a-SiC:H with 42 at.% H (modeled as Si40C44H60), reaction Si-Si + HBr → Si-Br + H-Si of one molecule with one Si-Si bond, at one 2.39 Å bond picked for a low transition state, for a low product and as typical, with the attacked Si bonded to 2 C and 2 Si, and the leaving Si to 1 H, 2 C and 1 Si at angles of 98°, 116° and 116° to the bond | r2SCAN+rVV10 (remark: not checked against measurements; the glass is a bond-switching model) | energy of the pre-reaction complex relative to the gas-phase molecule and the bare glass 0.41 eV
VN in Fm-3m, pure shear stress on the (110) plane in the [1-10] direction | r2SCAN meta-GGA (remark: in r2SCAN the structure is unstable, or nearly so, even before it's strained; run without spin, though a magnetic state lies lower at the highest stress) | ε⊥ (normal to the slip plane) at shear strain γ = 21% 6.4 % | ε⊥ (normal to the slip plane) at shear strain γ = 24.5% 8.5 % | ε⊥ (normal to the slip plane) at shear strain γ = 28% 10.9 %
α-quartz SiO2(10-10) bearing 7.6 vicinal Si-OH per nm², O atom (bonded to O and Si of the surface) of reacted atomic O (turned into HO2 (with OH from the slab, on Si)), surface coverage 0.76 nm⁻² | r2SCAN ΔSCF on r2SCAN+rVV10 geometries (remark: not checked against measurements; other products may be lower; less sure, as electrons probably drifted into a level that the hole pulls down) | ΔEB(O 1s) relative to O bound to 2 H in H2O(g) -0.53 eV | final-state term of ΔBE(O 1s) vs. gas-phase H2O (reference O bonded to 2 H) -2.51 eV
amorphous indium gallium oxide with an atomic In:Ga ratio of 1:5, Ga atom (bonded to 4 O; 2.12 Å from the defect) at an O vacancy (charge +2; the missing O was bonded to 1 In and 2 Ga; nearest metals Ga at 2.1 Å, Ga at 2.3 Å, In at 2.4 Å, Ga at 3.1 Å and Ga at 3.2 Å) | HSE06 on r2SCAN geometries (remark: such values missed their lab check; a learned potential made the glass; includes a lasting rearrangement of the glass) | ⁷¹Ga NMR quadrupolar coupling parameter C_Q 30.6 MHz
glassy HfSiO4, reaction Si-O + HCl → Si-Cl + H-O of one molecule with one Si-O bond, at one typical 1.62 Å bond of the attacked SiO4 unit, leaving O shared by 2 Si with a bond angle of 138°, transition-state values | r2SCAN+rVV10 (remark: a learned potential made the glass; other bonds change too; the attacked bond doesn't fully break) | net charge on the attacked Si by Bader partitioning 3.21 e | atoms-in-molecules (AIM) net charge of the leaving oxygen -1.55 e | net Bader charge on the reacting molecule's Cl -0.73 e | AIM charge on the hydrogen atom being transferred 0.67 e
amorphous indium zinc oxide with an atomic In:Zn ratio of 5:1, O atom (of a hydroxyl; neighbours Zn at 2.04 Å (which has 4 O), In at 2.25 Å (6 O), In at 2.37 Å (6 O); H at 0.969 Å; 0.97 Å from the defect) at interstitial H (charge +1; as a hydroxyl; nearest metals Zn at 2.3 Å, Zn at 2.3 Å, In at 2.5 Å, In at 2.6 Å and In at 2.7 Å), smeared by 1 eV, energy axis anchored to the peak position measured for ZnO | LAK with a full core hole on r2SCAN geometries (remark: not checked against measurements; a learned potential made the glass) | O K-edge XANES peak height (absolute cross section, peak 1 of 2) 1.73 Mb | X-ray absorption cross-section σ at the 2nd of 2 O K-edge peaks 1.03 Mb
HF-induced Si–Si bond scission in the silicon model cluster Si(SiH3)(OH)2–SiH3 in the aqueous phase, with 4 extra explicit water molecules and 1 M etchant, via an associative route other than the lowest route identified | PBE0-D3(BJ)/SMD//B3LYP-D4 (remark: this method missed its lab check) | free energy of activation ΔG_act (25 °C, max. rise from reactants or any prior minimum) 74.2 kJ/mol
hydroxylated MgO(111) surface with 13.1 bridging OH groups per nm², N atom (bonded to 2 C and Hf) of intact adsorbed Hf(NMe2)4, surface coverage 1.09 nm⁻² | PBEsol ΔSCF on r2SCAN+rVV10 geometries (remark: its lab check passed, but had no case like this) | N 1s binding energy (referenced to the vacuum level of the adsorbate-free surface, calibrated to one measured line) 400.62 eV
TiAlN2 in I41/amd, cadmium diffusing by the vacancy mechanism, ordered alloy, substitutional on the N site, paired with a N vacancy | RPBE on r2SCAN geometries (remark: the same calculation in r2SCAN missed its lab check) | extrinsic diffusion activation energy (fixed vacancy concentration) 2.01 eV
Os in P63/mmc, Rh solute atom at an Os lattice site near the I2 SF on (0001) | RPBE on r2SCAN geometries (remark: not checked against measurements) | E_seg at the site nearest the fault plane, negative for binding -0.233 eV
Mg3CdTe4 in P-43m, interstitial Ag, an ordered alloy, in the growth that favours it most, with chemical potentials relative to the elements of 0 eV for Ag | r2SCAN+rVV10 with HSE06 band edges (remark: a lower state may be missing; not checked against measurements) | E_form at the VBM (q = +1) -0.56 eV | E_form at the VBM (q = 0) 2.04 eV | midgap formation energy 0.82 eV
glassy As2Se3, one N2 molecule, energetically preferred site in one glass model, centered 2.84 Å from the nearest atom of the unperturbed network, closest approach N–Se at 3.15 Å | PBE0-D3(BJ) on r2SCAN+rVV10 geometries (remark: not checked against measurements; a learned potential made the glass) | energy of solution from the gas phase (negative if energetically favourable) -0.10 eV
displacement of one H2O from [Ge(H2O)4]²⁺(aq) by H3SiO4⁻(aq) to form [Ge(H3SiO4)(H2O)3]⁺(aq), ligand, in any protonation state: silicate | LC-ωPBE-D3(BJ)/SMD//B3LYP-D4 with no outer waters (remark: the same calculation in ωB97M-V/SMD missed its lab check; the method's mean absolute error on like measurements is 10.4 log units) | log₁₀ K_bind (25 °C) 24.6
Ge substituting for Ta in amorphous Ir45Ta55, averaged over sites | RPBE on r2SCAN geometries (remark: not checked against measurements; a learned potential made the glass; only 2 sites gave a value; sites were chosen for an easy hop of the host's atom) | binding energy to a neighboring Ta vacancy (positive = attractive) -0.29 eV
the reaction CH3CH2CH2CH* → CH3CH2CH2C* + H* on Al/Cu-terminated θ-CuAl2(101) | optB88-vdW//rev-vdW-DF2 (remark: not checked against measurements) | energy of reaction with all species adsorbed separately 0.40 eV
hydroxylated monoclinic HfO2(-111), with 2.3 terminal OH and 2.3 bridging OH per nm², C atom (bonded to 3 H and Si; one of 3 alike) of intact adsorbed SiMe3(OMe), coverage 0.76 per nm² | HSE06 ΔSCF on r2SCAN+rVV10 geometries (remark: not checked against measurements; at best metastable, as a reacted form is lower) | ΔBE(C 1s) referenced to C with 3 H neighbors and one Si neighbor in gaseous SiMe3(OMe) 0.07 eV
ordered Hf0.5Zr0.5O2 in Pc, carbon-on-oxygen substitution adjacent to an yttrium-on-hafnium substitution (CO–YHf), polar orthorhombic phase, Hf and Zr in alternate (001) planes, charge +1, on the O site with 2 Zr at 2.04 to 2.16 Å and 1 Hf at 2.13 Å, atom: C with 2 O at 1.51 Å and 2 Zr at 2.12 to 2.24 Å, part of the defect | r2SCAN meta-GGA | QTAIM atomic charge of C in the ground state -0.03 e
wurtzite AlN, germanium-on-aluminum substitution adjacent to a scandium-on-aluminum substitution (GeAl–ScAl), charge 0, spin 1/2, about C1 symmetry, nucleus: Sc with 4 N at 2.05 to 2.10 Å, part of the defect, 2.86 Å from the atom with the most spin | DD-PBE0 on HSE06 geometries (remark: not checked against measurements; this charge is never the stable one) | CQ(⁴⁵Sc) -12.6 MHz
monolayer In2S2Se in the α-In2Se3 structure with atomic sequence S–In–S–In–Se from bottom to top, polarization-flipped form with the fourfold metal on top, at the lattice of the polar form with the fourfold metal at the bottom | r2SCAN+rVV10 (remark: not checked against measurements) | VB maximum at 0.33 of the Γ-to-M segment (upper vacuum level set to zero) -5.728 eV | EC(Γ) − E_vac,top -3.837 eV
bare Mo(110), band of the antisymmetric C-H stretch of CH3 bonded to three Mo (one mode per cell) at the reacting site after the step AlMe2(OiPr) → AlMe(OiPr)* + Me*, 1.1 nm² cell | r2SCAN+rVV10 (remark: such values missed their lab check in r2SCAN+rVV10; the product may have lower forms) | harmonic normal-mode frequency 2760 cm⁻¹ | Morse estimate of the anharmonic vibrational wave number 2617 cm⁻¹ | harmonic wavenumber after deuteration (H → D) 2035 cm⁻¹
wurtzite GaN, boron-on-gallium substitution adjacent to a calcium-on-gallium substitution (BGa–CaGa), charge -1, Cs symmetry, local vibrational mode: the 3rd highest of 8 found about its light atoms, mostly of atoms other than the defect's B | HSE06 at r2SCAN's lattice (remark: the structure may be metastable in r2SCAN) | mode frequency (harmonic) 825 cm⁻¹
Si(100)-(2×1), with one F on each dimer atom, surface F atom (bonded to Si, and to Hf of the adsorbate; 0.1 Å above the adsorbate-free surface's top heavy atom) beside intact adsorbed HfCp(NMe2)3, coverage 0.85 per nm² | r2SCAN+rVV10 (remark: partly dissociated, with a bond stretched by over 18%; at best metastable, as a reacted form is lower) | d(F–Si) 1.91 angstrom | bond length between surface F and adsorbate Hf 2.28 angstrom
pristine rhodium (111) substrate, Cl atom (bonded to P, and to Rh of the surface) of intact adsorbed PCl3, surface coverage 1.01 nm⁻² | RPBE ΔSCF on r2SCAN+rVV10 geometries (remark: its lab check passed, but had no case like this; at best metastable, as a reacted form is lower) | Cl 2p3/2 binding energy (referenced to the Fermi level, calibrated to one measured line) 199.11 eV
GaF3(01-12) (6-fold coordinated site), reaction Ga* + 3 F* + 3 HNMe2(g) → Ga vacancy + Ga(NMe2)3(g) + 3 HF(g) at a top Ga atom (originally bonded to 6 F), surface unit cell of 2.01 nm² | rev-vdW-DF2//r2SCAN+rVV10 (remark: r2SCAN+rVV10 missed its lab check on which materials etch) | overall ΔE per removed atom 5.00 eV